Simulation summary

gas-phase dissociative ionization e⁻ + ZnH(NEt2) → ZnH⁺ + NEt2 + 2 e⁻ | ωB97M-V//ωB97X-D3(BJ) (remark: not checked against measurements) | thermochemical threshold energy at 0 K 10.86 eV
gas-phase DI channel e⁻ + BH₃(NH₃) → 2e⁻ + BH₂(NH₃)⁺ + H | B2GP-PLYP-D3(BJ)//ωB97X-D3(BJ) (remark: not checked against measurements) | thermochemical threshold energy at 0 K 9.81 eV